Calculated properties

Cu (copper) (Fm-3m), substitutional-interstitial Zn-O pair (Zn on the Cu site), supercell of 108 sites, d_pair = 1.98 Å, no host neighbors in common, CN(O–Cu) = 5 / r²SCAN (remark: not checked against measurements) / binding energy (positive if they attract) 0.073 eV